First-principles data

| formula | symmetry | case | method | result |
|---|---|---|---|---|
| PbClI | Pnma | - | evGW0@PBEsol | calculated energy band gap 3.52 eV |
| Ni₂SnSb | P6̄m2 | - | HSE06 | atomic volume 16.8 Å³/atom |
| BaSrCu₂S₂F₂ | P4mm | under +1.2% shear between [110] and [001] | PBEsol+U | elastic strain energy 0.349 meV/atom; shear stress 0.530 GPa |
| Ag₂GeSe₂Te | Imm2 | - | r2SCAN | density 5.746 g/cm³; average nearest-neighbour interatomic distance 2.498 Å; a 4.231 Å; lattice parameter b 12.47 Å; lattice parameter c 6.285 Å; ⟨d_NN⟩ (Ag site, 4-fold coordination) 2.676 Å |